DFT results

Cu4Bi4Hf2O8Se3S (space group Amm2) was studied in HSE06 (remark: doubtful: it includes the strain energy of another functional's geometry), where its energy of mixing from Cu2Bi2HfO4Se2 and Cu2Bi2HfO4S2 in the I4/mmm structure equals 1.247 meV/atom.